Computed values

When polar orthorhombic (Pca21) HfO2 with Mg on 3.12% of the cation sites and compensating vacancies on 1.56% of the O sites ((001) film at +1% biaxial strain, one quasi-random Hf31MgO63 cell) is calculated with r2SCAN+rVV10, the effective coordination number of Mg is 5.4, the mean bond length of Mg is 2.104 Å, the effective coordination number of Hf is 6.7, the mean bond length of Hf is 2.135 Å, the effective coordination number of O is 3.4 and the mean bond length of O is 2.134 Å.